crystal, method, remark, dissociation energy at 0 K [eV]
the gas-phase dissociation SbCl3(OMe2)⁺ → SbCl2(OMe2) + Cl⁺, ωB97M-V//ωB97X-D3(BJ), not checked against measurements, 7.07
gas-phase dissociation TeCl(OtBu)⁺ → TeCl + OtBu⁺ (rearranged), ωB97M-V//ωB97X-D3(BJ), not checked against measurements, 0.00